At the r2SCAN+U level, Tl2Ba3SrCu2HgO10 in I4mm shows a calculated E$_{g}$ of 0.26 eV.